DFT results

Calculations on the hexagonal Fe3Sn(10-10) surface in P6_3/mmc (film thickness 13.9 Å) with DFT-PBEsol yield a total magnetic moment per atom of 1.64 Bohr magnetons per atom.

With DFT-PBEsol, we obtain for iron replacing aluminum in monoclinic aluminum orthoniobate in C2/m (Fe doping level: 12.5%) a net magnetic moment of the simulation cell (spin only) of 5 μB and a highest spin magnetic moment among all atomic sites of 3.803 μB.

Calculations on tetragonal AgAl3In2Se8 in P-4 with DFT-PBEsol yield an electron band mass of 0.15 m0.

Calculations on a neutral Pd-on-S antisite in PdV2S2Se4 in C2/m (27-atom cell, from the pure elements) with PET-OMat-S (machine-learned potential) (remark: doubtful: it includes the strain energy of another functional's geometry) yield an E_form of 1.50 eV.

Calculations on the (0001) surface of Pd2Sn4Sb in R-3m (9.5 Å film) with OFR2 yield a workfunction of 4.15 eV.

Calculations on the orthorhombic KScRu2O6(100) surface in Imm2 (film thickness 5.6 Å) with BEEF-vdW yield a total magnetic moment per atom of 0.39 Bohr magnetons per atom.

With DFT-r2SCAN, we obtain for monoclinic La4As3Se in P2/c a density of states within about 0.4 eV of the Fermi energy of 0.276 states/eV per atom.

Calculations on cubic Ga15CoN16 in Im-3m with B3PW91 yield a theoretical largest energy gap near the Fermi level of 2.258 eV and a theoretical HOMO-LUMO energy gap ΔE_HL of 2.258 eV.

With DFT-r2SCAN, we obtain for copper replacing silver (site 2 of 2) in tetragonal MgAg2SnTe4 in I-4 (1 out of 8) a substitution energy of 0.22 eV.

With DFT-r2SCAN, we obtain for bromine replacing tellurium (next to 2 Hg and 2 Zn) in orthorhombic HgZn3Te4 in Pmm2 (1 out of 16) an a-axis lattice constant of 4.370 Å, a unit-cell edge length b of 8.808 Å, a c-axis lattice parameter of 6.318 Å, an average distance from the dopant site to its 4 nearest neighbors of 2.934 Å and a volume change per atom of 0.906 %.

Calculations on the (11-20) surface of NiCo2Ge2 in P-6m2 (3.9 Å film) with DFT-PBEsol (remark: not the ground state) yield a theoretical bandgap energy of 0.00 eV.

With DFT-HSE06, we obtain for neutral hydrogen at an interstitial site in trigonal RbPbSbCl6 in P312 (27-atom host supercell) (remark: doubtful) a theoretical largest energy gap near the Fermi level of 1.923 eV.